DFT results

With vdW-DF2, we obtain for the Pd-Cd compound PdCd3 (Pm-3m, #221) (uniaxially strained by +3% along [001]) a volume per atom of 21 A^3/atom.